DFT results

Crystal & Space group & Case & Functional & Remark & Result \\
\hline
orthorhombic Al₂NiTi & Cmcm & (001)-oriented surface, 12.5 Å film & hybrid DFT (HSE06) & - & calculated VBM–CBM gap 0.00 eV \\
orthorhombic Mg₂PdY & Cmcm & (001)-oriented surface, 12.4 Å film & DFT-PBEsol & - & near-Fermi-level density of states (DOS, window half-width ≈ 0.2 eV) 0.504 states/eV per atom \\
Sc3Rh2 & P-3m1 & (0001) surface, 16.6 Å film & hybrid DFT (HSE06) & - & vacuum work function 2.89 eV \\
hexagonal CoCuP₂Sr₂ & P6̄m2 & (112̄0)-oriented surface, 3.9 Å film & hybrid DFT (HSE06) & - & electron affinity 2.15 eV \\
hexagonal BiK₂Rb & P6̄m2 & Ba_{K} (next to 3 Bi and 6 K), 1 in 12 & MS1 & doubtful: it includes the strain energy of another functional's geometry & substitutional energy -0.46 eV \\
trigonal Ba₃MnO₉Ti₂ & P3̄m1 & - & DFT (r2SCAN) & - & maximum local spin moment 2.621 μ_B \\
orthorhombic Fe₅Si & Cmmm & (010)-oriented surface, 5.9 Å film & hybrid DFT (HSE06) & - & magnetic moment per atom 2.28 μ_B/atom \\
tetragonal GaSn₃Sr₂Zn₄ & P4̄m2 & Bi_{Sn} (4-fold site), 1 in 12 & hybrid DFT (HSE06) & doubtful: it includes the strain energy of another functional's geometry & substitutional energy 0.16 eV \\
GeLa₃Pd₃ & - & thin (010)-oriented layer, about 9 Å thick (on the ordered crystal's own axes), with Lu for the outermost La & DFT (r2SCAN) & - & calculated VBM–CBM gap 0.00 eV \\
CuAl6 & I4/mmm & Co substituting for Cu, 1 in 5 & PET-OMat-S (machine-learned potential) & - & substitutional energy -0.67 eV \\
hexagonal C₂MgSnTi₄ & P6̄m2 & - & SCAN+rVV10 & - & near-Fermi-level density of states (DOS, window half-width ≈ 0.4 eV) 0.527 states/eV per atom \\
tetragonal C₂La₃N₃Rh₂ & I4/mmm & - & hybrid DFT (HSE06) & - & near-Fermi-level density of states (DOS, window half-width ≈ 0.4 eV) 0.193 states/eV per atom \\
trigonal HfMo₃Se₂Te₆ & P3m1 & Br_{Te} (site 6 of 6), 1 in 24 & rVV10 & - & substitutional energy -1.50 eV \\
monoclinic Ge₂Li₄N₆Sr₃ & C2/m & - & SCAN0 & - & calculated largest spacing between adjacent energy levels near the Fermi level 4.442 eV; calculated energy separation between the highest filled and lowest empty states 4.442 eV \\
trigonal CoRh₂ & P3̄m1 & (101̄0)-oriented surface, 4.6 Å film & DFT (r2SCAN) & - & magnetic moment per atom 1.40 μ_B/atom \\
MgTa3B8 & P6/mmm & Ca substituting for Mg, 1 in 4 & PET-OMAD-S (machine-learned potential) & - & substitutional energy -0.37 eV \\